Task: estimate the HSE06 (partly with r2SCAN force constants) + T-matrix and Boltzmann transport result for arsenic replacing oxygen (AsO) in β-Ga2O3 [C2/m] (threefold (two tetrahedral Ga neighbors) O site, charge +1, no free-carrier scattering, 1e20 defects/cm³, averaged over directions) (remark: the same calculation in r2SCAN missed its lab check on dopants that give free carriers).
Answer: lattice thermal conductivity at 300 K with defect scattering from the mass difference only 15.4 W m-1 K-1